First-principles data

Calculations on hole transport in wurtz-stannite CdAg$_{2}$SiS$_{4}$ with r²SCAN + spin-orbit coupling yield a 600 K Seebeck coefficient when doped to 1e+18 carriers per cubic centimeter of 628 μV K⁻¹, a 600 K Seebeck coefficient when doped to 1e+19 carriers per cubic centimeter of 430 μV K⁻¹, a 600 K Seebeck coefficient when doped to 1e+20 carriers per cubic centimeter of 242 μV K⁻¹ and a 600 K Seebeck coefficient when doped to 1e+21 carriers per cubic centimeter of 98 μV K⁻¹.

Calculations on hole transport in Rh$_{4}$MgCu$_{2}$S$_{8}$ [R$\bar{3}$m, rhombohedral] with HSE06 + spin-orbit coupling yield a 600 K Seebeck coefficient when doped to 1e+18 carriers per cubic centimeter of 786 μV K⁻¹, a 600 K Seebeck coefficient when doped to 1e+19 carriers per cubic centimeter of 597 μV K⁻¹, a 600 K Seebeck coefficient when doped to 1e+20 carriers per cubic centimeter of 398 μV K⁻¹ and a 600 K Seebeck coefficient when doped to 1e+21 carriers per cubic centimeter of 199 μV K⁻¹.

Calculations on hole transport in SnSrSeS [Pmm2, orthorhombic] with HSE06 + spin-orbit coupling yield a 600 K Seebeck coefficient when doped to 1e+18 carriers per cubic centimeter of 413 μV K⁻¹, a 600 K Seebeck coefficient when doped to 1e+19 carriers per cubic centimeter of 236 μV K⁻¹ and a 600 K Seebeck coefficient when doped to 1e+20 carriers per cubic centimeter of 108 μV K⁻¹.

With HSE06 + spin-orbit coupling, we obtain for electron transport in ScY$_{3}$O$_{6}$ [Cmc2$_{1}$, orthorhombic] a 600 K Seebeck coefficient when doped to 1e+18 carriers per cubic centimeter of -736 μV K⁻¹, a 600 K Seebeck coefficient when doped to 1e+19 carriers per cubic centimeter of -538 μV K⁻¹, a 600 K Seebeck coefficient when doped to 1e+20 carriers per cubic centimeter of -340 μV K⁻¹ and a 600 K Seebeck coefficient when doped to 1e+21 carriers per cubic centimeter of -142 μV K⁻¹.

Calculations on electron transport in BaGeTeO$_{6}$ [P$\bar{6}$c2, hexagonal] with r²SCAN + spin-orbit coupling yield a 600 K Seebeck coefficient when doped to 1e+18 carriers per cubic centimeter of -500 μV K⁻¹, a 600 K Seebeck coefficient when doped to 1e+19 carriers per cubic centimeter of -305 μV K⁻¹ and a 600 K Seebeck coefficient when doped to 1e+20 carriers per cubic centimeter of -133 μV K⁻¹.

With HSE06 + spin-orbit coupling, we obtain for holes in CuGa3P2Se2 [P-4m2] a 600 K Seebeck coefficient when doped to 1e+18 carriers per cubic centimeter of 635 μV K⁻¹, a 600 K Seebeck coefficient when doped to 1e+19 carriers per cubic centimeter of 438 μV K⁻¹, a 600 K Seebeck coefficient when doped to 1e+20 carriers per cubic centimeter of 253 μV K⁻¹ and a 600 K Seebeck coefficient when doped to 1e+21 carriers per cubic centimeter of 107 μV K⁻¹.

Calculations on electrons in Sr5Bi3F [I4/mcm] with HSE06 + spin-orbit coupling yield a 600 K Seebeck coefficient when doped to 1e+18 carriers per cubic centimeter of -15 μV K⁻¹, a 600 K Seebeck coefficient when doped to 1e+19 carriers per cubic centimeter of -117 μV K⁻¹ and a 600 K Seebeck coefficient when doped to 1e+20 carriers per cubic centimeter of -115 μV K⁻¹.

Calculations on hole transport in alpha-GaAgO$_{2}$ [R$\bar{3}$m, rhombohedral] with HSE06 + spin-orbit coupling yield a 600 K Seebeck coefficient when doped to 1e+18 carriers per cubic centimeter of 777 μV K⁻¹, a 600 K Seebeck coefficient when doped to 1e+19 carriers per cubic centimeter of 579 μV K⁻¹, a 600 K Seebeck coefficient when doped to 1e+20 carriers per cubic centimeter of 381 μV K⁻¹ and a 600 K Seebeck coefficient when doped to 1e+21 carriers per cubic centimeter of 189 μV K⁻¹.

Calculations on electron transport in ZnCdTeSe [I2$_{1}$2$_{1}$2$_{1}$, orthorhombic] with HSE06 + spin-orbit coupling yield a 600 K Seebeck coefficient when doped to 1e+18 carriers per cubic centimeter of -315 μV K⁻¹, a 600 K Seebeck coefficient when doped to 1e+19 carriers per cubic centimeter of -140 μV K⁻¹ and a 600 K Seebeck coefficient when doped to 1e+20 carriers per cubic centimeter of -44 μV K⁻¹.

Calculations on holes in HfSi2O6 [C2/c] with r²SCAN + spin-orbit coupling yield a 600 K Seebeck coefficient when doped to 1e+18 carriers per cubic centimeter of 791 μV K⁻¹, a 600 K Seebeck coefficient when doped to 1e+19 carriers per cubic centimeter of 593 μV K⁻¹, a 600 K Seebeck coefficient when doped to 1e+20 carriers per cubic centimeter of 395 μV K⁻¹ and a 600 K Seebeck coefficient when doped to 1e+21 carriers per cubic centimeter of 202 μV K⁻¹.

With HSE06 + spin-orbit coupling, we obtain for hole transport in LaSeF [P$\bar{6}$m2, hexagonal] a 600 K Seebeck coefficient when doped to 1e+18 carriers per cubic centimeter of 608 μV K⁻¹, a 600 K Seebeck coefficient when doped to 1e+19 carriers per cubic centimeter of 412 μV K⁻¹, a 600 K Seebeck coefficient when doped to 1e+20 carriers per cubic centimeter of 230 μV K⁻¹ and a 600 K Seebeck coefficient when doped to 1e+21 carriers per cubic centimeter of 89 μV K⁻¹.

Calculations on hole transport in RhZrP [Pnma, orthorhombic] with r²SCAN + spin-orbit coupling (remark: The undoped crystal's own electrons and holes change the coefficient by 10 μV/K or more up to 10²¹ per cm³ at 300 K, up to 10²¹ at 600 K and up to 10²¹ at 900 K, and the second set's often at heavier doping and lower temperature too. Those values, of which some even have their sign reversed, hang on the overlap, and on giving electrons and holes the same relaxation time. r2SCAN can close a real gap. HSE06 gives these bands no gap) yield a 600 K Seebeck coefficient when doped to 1e+18 carriers per cubic centimeter of 0 μV K⁻¹, a 600 K Seebeck coefficient when doped to 1e+19 carriers per cubic centimeter of 2 μV K⁻¹, a 600 K Seebeck coefficient when doped to 1e+20 carriers per cubic centimeter of 18 μV K⁻¹ and a 600 K Seebeck coefficient when doped to 1e+21 carriers per cubic centimeter of 72 μV K⁻¹.